Within PET-MAD-S 1.6 (machine-learned potential), Cd1 F4 Sr1 (No. 166) is found to have an atomic volume of 14.5 Å3/atom.